Calculated properties

At the r2SCAN+rVV10 level, initially clean amorphous InGaZnO4 after adsorption of 1.7 HCl/nm² (surface area of 1.16 nm² per cell) (remark: a rebuilt layer, which a real surface needn't reach; from a provisional projection; one patch of a glass that a learned potential made) shows a mean ICOHP of the intact Zn–O back bonds before modification, for surface Zn bonded to 1 Cl of the added atoms of -2.17 eV and an average Zn-O back-bond ICOHP after surface modification (unbroken bonds, surface Zn with 1 added Cl) of -1.78 eV.
At the HSE06-D3(BJ)//r2SCAN+rVV10 with a ωB97M-V cluster correction level, the etch step (*O)SiF3 + PF3(g) → *OPF2 + SiF4(g) (PF3 breaking the last Si-O back bond; once the site has reacted with 2 HF) on a-SiO2 surface with OH coverage of 4.1 nm⁻² (scission of the 1.60 Å bond at the Si with starting bonds Si-F 1.56, 1.57, 1.57 Å and Si-O 1.60 Å, in-plane cell area 1.45 nm²) (remark: not checked against measurements; one patch of a glass that a learned potential made; one site of one small amorphous model; the surface is metastable, as it has a lower form) shows an adsorption energy ΔE_ads of the unreacted species (more negative = more strongly bound) of -0.34 eV, an E_rxn (non-interacting products minus non-interacting reactants) of 0.39 eV and a reaction energy before product desorption (relative to isolated reactants) of 0.12 eV.